{"compound": "TiMn2Se6", "space_group": "P-3m1", "method": "HSE12", "net moment [μB per atom]": 0.7}
{"compound": "RuNi6Cu", "space_group": "P4/mmm", "method": "PBEsol+SOC", "net moment [μB per atom]": 0.2}